Calculated properties

crystal; theory; remark; result
melt-quenched amorphous Zr0.58Bi0.19Ti0.16Hf0.07Ox; r2SCAN+rVV10; a learned potential made the glass; "harmonic lattice specific heat C_V at 500 K 0.454 J/g·K; harmonic lattice specific heat C_V at 600 K 0.469 J/g·K"
melt-quenched amorphous Bi0.66Nb0.34Ox; r2SCAN+rVV10; a learned potential made the glass; "harmonic lattice specific heat C_V at 500 K 0.325 J/g·K; harmonic lattice specific heat C_V at 600 K 0.334 J/g·K"
melt-quenched amorphous Si0.73Al0.15Sr0.12Ox; r2SCAN+rVV10; a learned potential made the glass; "harmonic lattice specific heat C_V at 100 K 0.257 J/g·K; harmonic lattice specific heat C_V at 150 K 0.393 J/g·K; harmonic lattice specific heat C_V at 200 K 0.505 J/g·K; harmonic lattice specific heat C_V at 250 K 0.598 J/g·K; harmonic lattice specific heat C_V at 300 K 0.676 J/g·K; harmonic lattice specific heat C_V at 400 K 0.794 J/g·K"
melt-quenched amorphous silicon magnesium oxynitride (Si0.93Mg0.07O0.246N1.122); r2SCAN+rVV10; a learned potential made the glass; "harmonic lattice specific heat C_V at 500 K 0.964 J/g·K; harmonic lattice specific heat C_V at 600 K 1.03 J/g·K"
melt-quenched amorphous Sn0.5Si0.3W0.2Ox; r2SCAN+rVV10; a learned potential made the glass; "harmonic lattice specific heat C_V at 100 K 0.170 J/g·K; harmonic lattice specific heat C_V at 150 K 0.248 J/g·K; harmonic lattice specific heat C_V at 200 K 0.310 J/g·K; harmonic lattice specific heat C_V at 250 K 0.359 J/g·K; harmonic lattice specific heat C_V at 300 K 0.398 J/g·K; harmonic lattice specific heat C_V at 400 K 0.452 J/g·K"
a-Co0.44Fe0.43B0.13; r2SCAN; a learned potential made the glass; "harmonic lattice specific heat C_V at 100 K 0.236 J/g·K; harmonic lattice specific heat C_V at 150 K 0.327 J/g·K; harmonic lattice specific heat C_V at 200 K 0.379 J/g·K; harmonic lattice specific heat C_V at 250 K 0.410 J/g·K; harmonic lattice specific heat C_V at 300 K 0.430 J/g·K; harmonic lattice specific heat C_V at 400 K 0.452 J/g·K"
melt-quenched amorphous Ta0.65Al0.27Hf0.08Ox; r2SCAN+rVV10; a learned potential made the glass; "harmonic lattice specific heat C_V at 500 K 0.396 J/g·K; harmonic lattice specific heat C_V at 600 K 0.412 J/g·K"
a-Co0.74B0.19P0.07; r2SCAN; a learned potential made the glass; "harmonic lattice specific heat C_V at 500 K 0.491 J/g·K; harmonic lattice specific heat C_V at 600 K 0.500 J/g·K"
amorphous Zn61Sn39 oxide; r2SCAN+rVV10; a learned potential made the glass; "harmonic lattice specific heat C_V at 100 K 0.195 J/g·K; harmonic lattice specific heat C_V at 150 K 0.281 J/g·K; harmonic lattice specific heat C_V at 200 K 0.347 J/g·K; harmonic lattice specific heat C_V at 250 K 0.395 J/g·K; harmonic lattice specific heat C_V at 300 K 0.430 J/g·K; harmonic lattice specific heat C_V at 400 K 0.474 J/g·K"
melt-quenched amorphous Ti0.67Bi0.33Ox; r2SCAN+rVV10; a learned potential made the glass; "harmonic lattice specific heat C_V at 100 K 0.175 J/g·K; harmonic lattice specific heat C_V at 150 K 0.260 J/g·K; harmonic lattice specific heat C_V at 200 K 0.327 J/g·K; harmonic lattice specific heat C_V at 250 K 0.376 J/g·K; harmonic lattice specific heat C_V at 300 K 0.412 J/g·K; harmonic lattice specific heat C_V at 400 K 0.457 J/g·K"
melt-quenched amorphous Al0.73Zr0.27Ox; r2SCAN+rVV10; a learned potential made the glass; "harmonic lattice specific heat C_V at 500 K 0.793 J/g·K; harmonic lattice specific heat C_V at 600 K 0.831 J/g·K"
melt-quenched amorphous germanium-antimony-tellurium (25 at.% Ge, 25 at.% Sb and 50 at.% Te); r2SCAN+rVV10; a learned potential made the glass; "harmonic lattice specific heat C_V at 100 K 0.181 J/g·K; harmonic lattice specific heat C_V at 150 K 0.201 J/g·K; harmonic lattice specific heat C_V at 200 K 0.210 J/g·K; harmonic lattice specific heat C_V at 250 K 0.214 J/g·K; harmonic lattice specific heat C_V at 300 K 0.216 J/g·K; harmonic lattice specific heat C_V at 400 K 0.219 J/g·K"
melt-quenched amorphous silicon magnesium oxynitride (Si0.87Mg0.13O0.877N0.662); r2SCAN+rVV10; a learned potential made the glass; "harmonic lattice specific heat C_V at 100 K 0.217 J/g·K; harmonic lattice specific heat C_V at 150 K 0.374 J/g·K; harmonic lattice specific heat C_V at 200 K 0.512 J/g·K; harmonic lattice specific heat C_V at 250 K 0.630 J/g·K; harmonic lattice specific heat C_V at 300 K 0.729 J/g·K; harmonic lattice specific heat C_V at 400 K 0.877 J/g·K"
melt-quenched amorphous Zn0.42Ga0.29Ge0.29Ox; r2SCAN+rVV10; a learned potential made the glass; "harmonic lattice specific heat C_V at 100 K 0.220 J/g·K; harmonic lattice specific heat C_V at 150 K 0.319 J/g·K; harmonic lattice specific heat C_V at 200 K 0.395 J/g·K; harmonic lattice specific heat C_V at 250 K 0.452 J/g·K; harmonic lattice specific heat C_V at 300 K 0.496 J/g·K; harmonic lattice specific heat C_V at 400 K 0.553 J/g·K"
melt-quenched amorphous Zr0.94Sc0.06Ox; r2SCAN+rVV10; a learned potential made the glass; "harmonic lattice specific heat C_V at 100 K 0.176 J/g·K; harmonic lattice specific heat C_V at 150 K 0.282 J/g·K; harmonic lattice specific heat C_V at 200 K 0.365 J/g·K; harmonic lattice specific heat C_V at 250 K 0.425 J/g·K; harmonic lattice specific heat C_V at 300 K 0.468 J/g·K; harmonic lattice specific heat C_V at 400 K 0.523 J/g·K"
amorphous Ga39Zn39In22 oxide; r2SCAN+rVV10; a learned potential made the glass; "harmonic lattice specific heat C_V at 500 K 0.525 J/g·K; harmonic lattice specific heat C_V at 600 K 0.541 J/g·K"